First-principles data

Compound & Symmetry & Case & Functional & Remark & Formation energy [eV per atom] & experimental value \\
\hline
GaIn$_2$As$_3$ & I$\bar{4}$m2, no. 119 & - & PBEsol+D3 & doubtful: it includes the strain energy of another functional's geometry & -0.22 & - \\
HfNbCN & P3m1 & - & PET-MAD-S 1.6 (machine-learned potential) & - & -1.25 & - \\
HgTi$_2$C$_2$ & P4mm, no. 99 & - & r2SCAN meta-GGA & - & -0.09 & - \\
Co4GeSi3 & P21 & - & DFT (PBE) & doubtful: it includes the strain energy of another functional's geometry & -0.37 & - \\
GeO & Cmc21 & - & DFT-LDA & doubtful: it includes the strain energy of another functional's geometry & -1.15 & GeO (phase not stated): formation enthalpy = -261.9 kJ/mol (298.15 K, brown form) \\
MgGaAlO$_4$ & R3m, no. 160 & - & WC & doubtful: it includes the strain energy of another functional's geometry & -2.47 & - \\
GeBiGaS4 & I-4m2 & - & WC & - & -0.30 & - \\
CoRuTa$_2$Zr & P4/mmm, no. 123 & - & DFT (PBE) & - & -0.23 & - \\
AlTaO4 & P-4m2 & - & DFT (PBEsol) & doubtful: it includes the strain energy of another functional's geometry & -2.77 & - \\
Re$_2$W$_2$S$_7$Se & P3m1, no. 156 & - & PBE+D3(BJ) & - & -0.65 & - \\
Ge6SSe3Te2 & Pm & - & DFT (PBEsol) & - & -0.18 & - \\
BiIn$_2$Pd$_2$ & P3m1, no. 156 & - & PET-OMat-S (machine-learned potential) & - & -0.34 & - \\
YSi$_2$NbO$_8$ & I$\bar{4}$m2, no. 119 & - & r2SCAN meta-GGA & doubtful: it includes the strain energy of another functional's geometry & -3.16 & - \\
InGa5As5Sb & P3m1 & - & DFT (PBE) & - & -0.27 & - \\
W$_4$S$_3$Se$_5$ & Cm, no. 8 & - & PBE+D3(BJ) & - & -0.70 & - \\
MnLuGe & Pnma, no. 62 & - & DFT (PBE) & - & -0.53 & - \\
ZnIn$_2$F$_4$ & I4/mmm, no. 139 & - & DFT-LDA & doubtful: it includes the strain energy of another functional's geometry & -2.01 & - \\
Ni$_2$CoMn$_3$P$_3$ & Amm2, no. 38 & - & PET-OMat-S (machine-learned potential) & - & -0.60 & - \\
CdHgTe2 & P3m1 & P3m1 order with 38% unlike pairs & DFT-LDA & doubtful: it includes the strain energy of another functional's geometry & -0.21 & - \\
ZrSn$_2$Se$_3$Te$_3$ & P3m1, no. 156 & - & optB88-vdW & - & -0.50 & - \\
Au$_2$MnBa & P4/mmm, no. 123 & - & DFT (PBE) & doubtful: it includes the strain energy of another functional's geometry & -0.18 & - \\
Ge$_3$Hf$_3$N$_8$ & R$\bar{3}$m, no. 166 & - & DFT (PBEsol) & - & -0.83 & - \\
Sn$_2$AuCu$_2$Ag$_3$ & R3m, no. 160 & - & DFT (PBEsol) & - & 0.04 & - \\
GaInSbAs$_3$ & P3m1, no. 156 & - & WC & doubtful: it includes the strain energy of another functional's geometry & 0.04 & - \\